DFT results

Crystal, Symmetry, Case, Functional, Remark, Critical engineering shear strain at the stress peak [%]
InAs (indium arsenide), "F-43m, No. 216", "under (111)[11-2] shear, all other stress components relaxed", r2SCAN, not checked against measurements, 35
CoFe (equiatomic iron-cobalt), "Pm-3m, No. 221", "under (110)[001] shear, all other stress components relaxed", RPBE, not checked against measurements; in PBEsol an instability sets in before the peak, 24.5
ZrN (zirconium nitride), "Fm-3m, No. 225", "under (001)[100] shear, all other stress components relaxed", RPBE, not checked against measurements, 28
Ti5Si3 (pentatitanium trisilicide), "P6_3/mcm, No. 193", "structure type Mn5Si3, shear plane (01-10), shear direction [0001], other σij = 0", PBEsol, not checked against measurements, 23.2
BP (boron phosphide), "F-43m, No. 216", "under (111)[11-2] shear, all other stress components relaxed", r2SCAN, not checked against measurements; another distortion may set in much earlier, 42
Ni2Si, Pnma, "Co2Si-type structure, axes b < a < c, in shear on (010) along [100], other stresses relaxed", r2SCAN, not checked against measurements, 13.1
HfB2 (hafnium diboride), "P6/mmm, No. 191", "structure type AlB2, shear plane (0001), shear direction [2-1-10], other σij = 0", RPBE, not checked against measurements, 28
CrSi2 (chromium disilicide), "P6_222, No. 180", "C40-type, sheared along [1-100] on the (11-21) plane, remaining stresses relaxed to zero", PBEsol, not checked against measurements, 21
Co (cobalt), "P6_3/mmc, No. 194", "under (0001)[2-1-10] shear, all other stress components relaxed", r2SCAN, "not checked against measurements; this functional wrongly puts hcp cobalt above fcc, which may make its peak early; in PBEsol an instability sets in before the peak", 10.5